Calculated properties

1. rhombohedral CaBi$_{3}$O$_{6}$(11$\bar{2}$0) slab [R$\bar{3}$]: DFT (r2SCAN) vacuum work function 4.31 eV